{"formula": "monoclinic Zn2Au2O3", "sg": "No. 15", "xc": "r²SCAN", "net moment [μB per atom]": 0.0}
{"formula": "NiTiMoO6", "sg": "C2/c", "xc": "r2SCAN+U", "volume [Å³ per atom]": 12}
{"formula": "cubic LaNiSb", "sg": "No. 216", "case": "(110) facet, NSP calculation", "xc": "r²SCAN", "surface energy [J/m²]": 1.0}
{"formula": "orthorhombic LuScVFe3", "sg": "No. 36", "xc": "PBEsol+DMFT at 600 K with a fixed double counting, paramagnetic", "paramagnet's gap by DMFT [eV]": 0.0, "mass enhancement by DMFT": 1.93, "electronic heat capacity coefficient γ by DMFT, per formula unit [mJ/(mol K²)]": 49.8, "largest instantaneous local moment along one axis by DMFT [μB]": 2.02, "paramagnet's largest lasting local moment along one axis by DMFT [μB]": 0.83}
{"formula": "orthorhombic BaCu2O3", "sg": "No. 70", "xc": "r2SCAN+U", "density [g/cm³]": 6.01}
{"formula": "CsAgMoS4", "sg": "I-4", "xc": "AFQMC on the volume (against r2SCAN+rVV10)", "correction by AFQMC to the volume [%]": -0.2}
{"formula": "monoclinic FePd6Au", "sg": "No. 12", "case": "(112) facet", "xc": "r²SCAN", "work function [eV]": 5.0}
{"formula": "monoclinic UNb3", "sg": "No. 10", "xc": "r²SCAN", "remark": "the magnetic order is undecided", "net moment [μB per atom]": 0.1}